Computed values

Calculations on the band of the Si-O stretch of OH bonded to Hf and Si (one mode per cell) at the reacting site after the step O-H* + Hf(OMe)4 → O-Hf(OMe)3* + MeOH on α-cristobalite SiO2(101) with 4.9 single silanols per nm² (1.6 nm² cell) with PBEsol (remark: the product may have lower forms) yield a mean length of the stretching bonds of 1.672 Å. Calculations on the band of the symmetric Ru-O stretch of O bonded to Al and three Ru (one mode per cell) at the reacting site after the step AlMe3 → AlMe2* + Me* on Ru(0001) with 0.25 ML of O in hcp hollows, (2×2) (1.0 nm² surface cell) with rev-vdW-DF2 (remark: the product may have lower forms) yield a mean length of the stretching bonds of 2.123 Å.